Calculated properties

the aqueous cleavage of the Si-O bond of Si-OH at a corner of the cube Si8O12, whose other corners bear H (a cluster model of SiO2) by OH⁻, 3 further explicit waters, etchant at 1 mol/L, associative path by ωB97M-V/SMD//B3LYP-D4 (remark: this method missed its lab check) -> G(reactant complex) − G(separated reactants) at 25 °C -19.2 kJ mol⁻¹, ΔG_TS1 referenced to the separate reactants (Si–O bond making and H transfer, T = 25 °C) 46.1 kJ mol⁻¹, Gibbs free energy change for forming the intermediate adduct from the separated reactants at 25 °C 5.5 kJ mol⁻¹, Gibbs free energy of TS2 (Si–O bond cleavage with H transfer) relative to the separated reactants at 25 °C 45.7 kJ mol⁻¹, free energy of the product complex with respect to the isolated reactants at 25 °C -19.0 kJ mol⁻¹
Ti–O bond rupture upon HF2⁻ attack on the Ti-silicate model compound TiF3-OSi(OH)3 in aqueous media, plus 3 explicit H2O, etchant conc. 1 M, route beginning with attachment of the incoming group to the metal by PBE0-D3(BJ)/SMD//B3LYP-D4 (remark: this method missed its lab check; includes the metal's uptake of water; the metal may hold too few waters; forms with a further bridge, which can be much lower, were left out) -> G(reactant complex) − G(separated reactants) at 25 °C -48.5 kJ mol⁻¹, ΔG_TS1 referenced to the separate reactants (Ti–F bond making and H transfer, T = 25 °C) -16.0 kJ mol⁻¹, Gibbs free energy of the first intermediate (bond intact, new non-water ligand on the metal) relative to the separated reactants at 25 °C -64.3 kJ mol⁻¹, free energy of the second transition state (formation of the Ti–F bond) relative to the isolated reactants at 25 °C -37.8 kJ mol⁻¹, ΔG(separated reactants → Int2) at 25 °C, with the bond still intact and a new ligand other than water on the metal -60.9 kJ mol⁻¹, IM3 free energy (ΔG) measured from the separate reactants at 25 °C with a new group other than water attached to the metal before bond cleavage -75.9 kJ mol⁻¹
the aqueous cleavage of the Sn-O bond of Sn(OH)-OSnOH (a cluster model of SnO) by water, 3 further explicit waters, in pure water, hydrolysis by PBE0-D3(BJ)/SMD//B3LYP-D4 (remark: this method missed its lab check; includes the metal's uptake of water; the metal may hold too few waters; forms with a further bridge, which can be much lower, were left out) -> G(reactant complex) − G(separated reactants) at 25 °C -75.6 kJ mol⁻¹, free energy of the product complex with respect to the isolated reactants at 25 °C -61.4 kJ mol⁻¹
the aqueous cleavage of the Si-Si bond of SiF3-Si(OH)3 (a cluster model of silicon) by HF2⁻, 3 further explicit waters, etchant at 1 mol/L, associative path by ωB97M-V/SMD//B3LYP-D4 (remark: this method missed its lab check) -> G(reactant complex) − G(separated reactants) at 25 °C 2.2 kJ mol⁻¹, ΔG of the first intermediate (adduct) vs. separated reactants at 25 °C -22.5 kJ mol⁻¹, free energy of the second transition state (Si–F bond formation and hydrogen transfer) with respect to the isolated reactants at 25 °C -6.5 kJ mol⁻¹, Gibbs energy ΔG of the 2nd intermediate (addition complex) relative to the infinitely separated reactants at 25 °C -16.7 kJ mol⁻¹, relative Gibbs energy of transition state 3 (separated reactants = 0), Si–Si bond cleavage, 25 °C 26.3 kJ mol⁻¹, ΔG(INT3) vs. separated reactants (bond broken, new group on the center, 25 °C) 15.6 kJ mol⁻¹
Si–O scission (cluster: Si(OSiH3)2(CH3)-OSiH3, model for: low-k SiCOH, etchant: aq. H3PO4 with H3O⁺), reactants plus 3 explicit H2O, preformed etchant complex conc. 1 M, direct non-adduct route by LC-ωPBE-D3(BJ)/SMD//B3LYP-D4 (remark: this method missed its lab check) -> G(reactant complex) − G(separated reactants) at 25 °C 29.0 kJ mol⁻¹, transition-state free energy relative to infinitely separated reactants at 25 °C (new Si–O bond forms as old Si–O bond breaks, with 2 H transfers) 73.4 kJ mol⁻¹, free energy of the product complex with respect to the isolated reactants at 25 °C 31.6 kJ mol⁻¹
Si-N cleavage reaction in silicon nitride wet etching by aqueous HF2⁻ (model cluster SiF3-NHSiH3), 1 extra explicit H2O, 1 M etchant, associative mechanism by ωB97M-V/C-PCM//B3LYP-D4 (remark: this method missed its lab check; with so few waters the separated reactants lie too high, so the etchant seems too reactive) -> G(reactant complex) − G(separated reactants) at 25 °C 20.5 kJ mol⁻¹, ΔG of the first intermediate (adduct) vs. separated reactants at 25 °C -24.7 kJ mol⁻¹, Gibbs free energy change from the free reactants to the second transition state (formation of the Si–O bond and 2 hydrogen transfers) at 25 °C 11.9 kJ mol⁻¹, Gibbs energy ΔG of the 2nd intermediate (addition complex) relative to the infinitely separated reactants at 25 °C -53.0 kJ mol⁻¹, G(TS3, Si-N breaking) − ΣG(isolated reactants) at 25 °C -33.1 kJ mol⁻¹, free energy of the product complex with respect to the isolated reactants at 25 °C -61.7 kJ mol⁻¹
HF/HCl attack on the Si–N bond of Si(OSiH3)3–NHSiH3 (SiON cluster model) in water, extra explicit H2O: 3, etchant: 1 mol/L, preassociated, mechanism: associative by r2SCAN-D4/SMD//B3LYP-D4 (remark: this method missed its lab check) -> G(reactant complex) − G(separated reactants) at 25 °C 17.7 kJ mol⁻¹, Gibbs free energy of the first transition state (Si-F bond formation and 2 H transfers) relative to the separated reactants at 25 °C 39.4 kJ mol⁻¹, Gibbs free energy change for forming the intermediate adduct from the separated reactants at 25 °C -1.9 kJ mol⁻¹, Gibbs free energy change ΔG on going from the separated reactants to the second TS (Si–N scission) at 25 °C 14.5 kJ mol⁻¹, free energy of the product complex with respect to the isolated reactants at 25 °C -48.7 kJ mol⁻¹
the aqueous cleavage of the Si-N bond of Si(NHSiH3)(NH2)2-NHSiH3 (a cluster model of silicon nitride) by HO2⁻ (keeping its O-O bond), 3 further explicit waters, etchant at 1 mol/L, associative path by LC-ωPBE-D3(BJ)/SMD//B3LYP-D4 (remark: this method missed its lab check) -> G(reactant complex) − G(separated reactants) at 25 °C 20.8 kJ mol⁻¹, Gibbs free energy change for forming the intermediate adduct from the separated reactants at 25 °C 42.4 kJ mol⁻¹, Gibbs free energy of TS2 (Si–N bond cleavage with H transfer) relative to the separated reactants at 25 °C 56.9 kJ mol⁻¹, free energy of the product complex with respect to the isolated reactants at 25 °C -16.5 kJ mol⁻¹
HF2⁻-mediated Si–O bond scission in aqueous Si(OH)3-OTi(OH)3 (a molecular model of titanium silicate), associative pathway, 3 additional explicit waters, etchant concentration 1 mol/L by r2SCAN-D4/SMD//B3LYP-D4 (remark: this method missed its lab check; includes the metal's uptake of water; the metal may hold too few waters; forms with a further bridge, which can be much lower, were left out) -> G(reactant complex) − G(separated reactants) at 25 °C -23.1 kJ mol⁻¹, G_rel of the 1st TS (forming Si–F bond, 25 °C, zero at separated reactants) 16.6 kJ mol⁻¹, Gibbs free energy change for forming the intermediate adduct from the separated reactants at 25 °C -8.3 kJ mol⁻¹, Gibbs free energy change ΔG on going from the separated reactants to the second TS (Si–O scission) at 25 °C 15.2 kJ mol⁻¹
peracetic acid/HF-mediated oxidation of the Ge-Ge bond of GeH(GeH3)(OH)-GeH3 (cluster model for Ge) in water, +3 explicit H2O, [preassociated etchant] = 1 M, stepwise oxidation by PBE0-D3(BJ)/SMD//B3LYP-D4 (remark: this method missed its lab check) -> G(reactant complex) − G(separated reactants) at 25 °C 14.9 kJ mol⁻¹, Gibbs free energy change for forming the intermediate adduct from the separated reactants at 25 °C 27.3 kJ mol⁻¹, ΔG(TS2) vs. separated reactants, 2 Ge–O bonds forming, Ge–Ge breaking, O–O breaking, T = 25 °C 93.7 kJ mol⁻¹, free energy of the product complex with respect to the isolated reactants at 25 °C -348.9 kJ mol⁻¹
aqueous reaction in which the HO2⁻ anion oxidizes the silicon–germanium bond of the SiGe model cluster Si(OH)2F-GeH3, 1 M etchant, +3 explicit H2O, multi-step oxidation by r2SCAN-D4/SMD//B3LYP-D4 (remark: this method missed its lab check) -> G(reactant complex) − G(separated reactants) at 25 °C -26.2 kJ mol⁻¹, Gibbs free energy change for forming the intermediate adduct from the separated reactants at 25 °C -30.1 kJ mol⁻¹, TS2 free energy at 25 °C referenced to infinitely separated reactants (Ge-O bond making, Si-Ge and O-O bond breaking) -35.0 kJ mol⁻¹, free energy of the product complex with respect to the isolated reactants at 25 °C -479.2 kJ mol⁻¹
the aqueous cleavage of the Ge-Ge bond of Ge(GeH3)2F-GeH3 (a cluster model of germanium) by OH⁻, 3 further explicit waters, etchant at 1 mol/L, associative path by r2SCAN-D4/SMD//B3LYP-D4 (remark: this method missed its lab check) -> G(reactant complex) − G(separated reactants) at 25 °C 22.9 kJ mol⁻¹, ΔG of the first intermediate (adduct) vs. separated reactants at 25 °C -5.2 kJ mol⁻¹, relative free energy of the bond-cleaved second intermediate bearing a new group on its center (25 °C, sum of isolated reactants set to zero) 61.2 kJ mol⁻¹, Gibbs free energy of TS3 (H transfer) relative to the separated reactants at 25 °C 68.8 kJ mol⁻¹, free energy of the product complex with respect to the isolated reactants at 25 °C 6.9 kJ mol⁻¹
combined attack by H3PO4(aq) and H3O⁺(aq) on the SiON model cluster Si(OSiH3)2(NH2)-NHSiH3 with rupture of the Si–N bond, extra explicit H2O: 3, etchant: 1 mol/L, preassociated, mechanism: associative by ωB97M-V/C-PCM//B3LYP-D4 (remark: this method missed its lab check) -> G(reactant complex) − G(separated reactants) at 25 °C -9.0 kJ mol⁻¹, G_rel of the 1st TS (forming Si–O bond, 25 °C, zero at separated reactants) -0.1 kJ mol⁻¹, ΔG of the first intermediate (adduct) vs. separated reactants at 25 °C -2.9 kJ mol⁻¹, TS2 free energy referenced to the free reactants (H-transfer step, T = 25 °C) -6.8 kJ mol⁻¹, Gibbs energy ΔG of the 2nd intermediate (addition complex) relative to the infinitely separated reactants at 25 °C -36.2 kJ mol⁻¹, G(TS3, Si-N breaking) − ΣG(isolated reactants) at 25 °C -15.1 kJ mol⁻¹
rupture of the Si–Cl bond of the post-halogen-etch silicon model cluster Si(SiH3)3–Cl by HF(aq), associative pathway, 4 additional explicit waters, etchant concentration 1 mol/L by ωB97M-V/SMD//B3LYP-D4 (remark: this method missed its lab check) -> G(reactant complex) − G(separated reactants) at 25 °C 25.7 kJ mol⁻¹, ΔG_TS1 referenced to the separate reactants (Si–F bond making and H transfer, T = 25 °C) 30.4 kJ mol⁻¹, Gibbs free energy change for forming the intermediate adduct from the separated reactants at 25 °C 6.8 kJ mol⁻¹, Gibbs free energy change ΔG on going from the separated reactants to the second TS (Si–Cl scission) at 25 °C 34.2 kJ mol⁻¹, free energy of the product complex with respect to the isolated reactants at 25 °C -11.9 kJ mol⁻¹
Si–Ge bond cleavage in SiH(GeH3)(OH)-GeH3 (SiGe cluster model) by OH⁻ and N(CH3)4⁺ in aqueous solution, extra explicit H2O: 3, etchant: 1 mol/L, preassociated, mechanism: associative by LC-ωPBE-D3(BJ)/SMD//B3LYP-D4 (remark: this method missed its lab check) -> G(reactant complex) − G(separated reactants) at 25 °C -21.2 kJ mol⁻¹, G_rel of the 1st TS (forming Si–O bond, 25 °C, zero at separated reactants) 43.1 kJ mol⁻¹, ΔG of the first intermediate (adduct) vs. separated reactants at 25 °C 12.8 kJ mol⁻¹, relative free energy of the bond-cleaved second intermediate bearing a new group on its center (25 °C, sum of isolated reactants set to zero) -15.1 kJ mol⁻¹, Gibbs free energy of TS3 (H transfer) relative to the separated reactants at 25 °C -10.5 kJ mol⁻¹, free energy of the product complex with respect to the isolated reactants at 25 °C -84.5 kJ mol⁻¹
hydrolysis of the Ge–O bond in the GeO2 cluster model Ge(OH)3-OGe(OH)3 by H2O in aqueous solution, associative path, 1 extra explicit water, pure water by PBE0-D3(BJ)/SMD//B3LYP-D4 (remark: this method missed its lab check) -> G(reactant complex) − G(separated reactants) at 25 °C 5.1 kJ mol⁻¹, Gibbs free energy change for forming the intermediate adduct from the separated reactants at 25 °C 32.1 kJ mol⁻¹, Gibbs free energy of TS2 (Ge–O bond cleavage with 2 H transfers) relative to the separated reactants at 25 °C 68.4 kJ mol⁻¹, free energy of the product complex with respect to the isolated reactants at 25 °C 11.6 kJ mol⁻¹
aqueous cleavage of the Si-O bond of Si(CH=CH2)(CH3)2-OSiH3 (a cluster model of a silylated oxide or low-k film) by F⁻, associative pathway, 3 additional explicit waters, etchant concentration 1 mol/L by ωB97M-V/C-PCM//B3LYP-D4 (remark: this method missed its lab check) -> G(reactant complex) − G(separated reactants) at 25 °C 43.3 kJ mol⁻¹, G_rel of the 1st TS (forming Si–F bond, 25 °C, zero at separated reactants) 83.6 kJ mol⁻¹, Gibbs free energy change for forming the intermediate adduct from the separated reactants at 25 °C 67.0 kJ mol⁻¹, Gibbs free energy change ΔG on going from the separated reactants to the second TS (Si–O scission) at 25 °C 73.0 kJ mol⁻¹, free energy of the product complex with respect to the isolated reactants at 25 °C 62.1 kJ mol⁻¹
H2O2/F⁻-mediated oxidation of the Ge-Ge bond of GeH(OH)2-GeH3 (cluster model for Ge) in water, +3 explicit H2O, [preassociated etchant] = 1 M, stepwise oxidation by r2SCAN-D4/SMD//B3LYP-D4 (remark: this method missed its lab check) -> G(reactant complex) − G(separated reactants) at 25 °C 9.0 kJ mol⁻¹, Gibbs free energy of the first transition state (Ge-O bond formation and 2 H transfers) relative to the separated reactants at 25 °C 53.8 kJ mol⁻¹, Gibbs free energy change for forming the intermediate adduct from the separated reactants at 25 °C 46.4 kJ mol⁻¹, G_rel of TS2 (Ge–O formation + Ge–Ge scission + O–O scission + H transfer, 25 °C, zero at isolated reactants) 75.4 kJ mol⁻¹, free energy of the product complex with respect to the isolated reactants at 25 °C -368.8 kJ mol⁻¹
aqueous-phase hydrolysis of the Ge-Si linkage by H3O⁺ in the GeH(SiH3)(OH)-SiH3 cluster representing SiGe, direct mechanism with no adduct intermediate, 3 additional explicit waters, etchant concentration 1 mol/L by PBE0-D3(BJ)/SMD//B3LYP-D4 (remark: this method missed its lab check; probably too high, as the hydronium must stay beside the bond) -> G(reactant complex) − G(separated reactants) at 25 °C 16.8 kJ mol⁻¹, free energy of the product complex with respect to the isolated reactants at 25 °C 18.1 kJ mol⁻¹
hydrolysis of GeH(OH)2–SiH3 (a cluster mimicking SiGe) at the Ge–Si bond promoted by NH3(aq), associative pathway, 3 additional explicit waters, etchant concentration 1 mol/L by r2SCAN-D4/SMD//B3LYP-D4 (remark: this method missed its lab check) -> G(reactant complex) − G(separated reactants) at 25 °C 6.2 kJ mol⁻¹, ΔG of the first intermediate (adduct) vs. separated reactants at 25 °C 39.8 kJ mol⁻¹, Gibbs free energy change ΔG on going from the separated reactants to the second TS (Ge–Si scission) at 25 °C 113.2 kJ mol⁻¹, relative free energy of the bond-cleaved second intermediate bearing a new group on its center (25 °C, sum of isolated reactants set to zero) 95.8 kJ mol⁻¹, Gibbs free energy of TS3 (H transfer) relative to the separated reactants at 25 °C 95.9 kJ mol⁻¹, free energy of the product complex with respect to the isolated reactants at 25 °C -10.8 kJ mol⁻¹
the aqueous cleavage of the Si-O bond of Si(OH)2F-OSi(OH)3 (a cluster model of SiO2) by H3PO4, 4 further explicit waters, etchant at 1 mol/L, associative path by LC-ωPBE-D3(BJ)/SMD//B3LYP-D4 (remark: this method missed its lab check) -> G(reactant complex) − G(separated reactants) at 25 °C 13.1 kJ mol⁻¹, ΔG_TS1 referenced to the separate reactants (Si–O bond making and H transfer, T = 25 °C) 31.9 kJ mol⁻¹, ΔG of the first intermediate (adduct) vs. separated reactants at 25 °C 21.1 kJ mol⁻¹, TS2 free energy referenced to the free reactants (H-transfer step, T = 25 °C) 55.4 kJ mol⁻¹, Gibbs energy ΔG of the 2nd intermediate (addition complex) relative to the infinitely separated reactants at 25 °C 57.3 kJ mol⁻¹, G(TS3, Si-O breaking) − ΣG(isolated reactants) at 25 °C 58.9 kJ mol⁻¹
F⁻-assisted H2O2 oxidation of the Si–H bond in Si(SiH3)(OH)2-H in water (Si cluster model), +3 explicit H2O, [preassociated etchant] = 1 M, stepwise oxidation by ωB97M-V/SMD//B3LYP-D4 (remark: this method missed its lab check) -> G(reactant complex) − G(separated reactants) at 25 °C 5.1 kJ mol⁻¹, Gibbs free energy of the first transition state (Si-O bond formation and 2 H transfers) relative to the separated reactants at 25 °C 87.0 kJ mol⁻¹, Gibbs free energy change for forming the intermediate adduct from the separated reactants at 25 °C 37.6 kJ mol⁻¹, free energy of the product complex with respect to the isolated reactants at 25 °C -437.6 kJ mol⁻¹
aqueous cleavage of the Sn-O bond of Sn(OH)3-OZn(OH)(H2O)2 (a cluster model of an oxide of In, Ga, Zn or Sn, such as IGZO or ITO) by oxalic acid, plus 3 explicit H2O, etchant conc. 1 M, route beginning with attachment of the incoming group to the metal by ωB97M-V/C-PCM//B3LYP-D4 (remark: this method missed its lab check; includes the metal's uptake of water; the metal may hold too few waters; forms with a further bridge, which can be much lower, were left out) -> G(reactant complex) − G(separated reactants) at 25 °C -124.3 kJ mol⁻¹, G_rel of the 1st TS (forming Sn–O bond, 25 °C, zero at separated reactants) -135.7 kJ mol⁻¹, Gibbs free energy of the first intermediate (bond intact, new non-water ligand on the metal) relative to the separated reactants at 25 °C -160.9 kJ mol⁻¹, free energy of the second transition state (formation of the Sn–O bond) relative to the isolated reactants at 25 °C -142.1 kJ mol⁻¹, ΔG(separated reactants → Int2) at 25 °C, with the bond still intact and a new ligand other than water on the metal -211.5 kJ mol⁻¹, Gibbs energy of the third transition state relative to the separated reactants (Sn-O forms, Sn-O breaks and H transfer, 25 °C) -125.9 kJ/mol
Ge–Si bond cleavage in GeH3-SiH3 (a cluster model of SiGe) by NH2O⁻ in aqueous solution, direct mechanism with no adduct intermediate, 3 additional explicit waters, etchant concentration 1 mol/L by ωB97M-V/SMD//B3LYP-D4 (remark: this method missed its lab check) -> G(reactant complex) − G(separated reactants) at 25 °C 28.2 kJ mol⁻¹, relative free energy of the post-cleavage intermediate carrying a new group on its center (25 °C, sum of isolated reactants set to zero) 97.7 kJ mol⁻¹, TS2 free energy referenced to the free reactants (H-transfer step, T = 25 °C) 119.7 kJ mol⁻¹, free energy of the product complex with respect to the isolated reactants at 25 °C 16.9 kJ mol⁻¹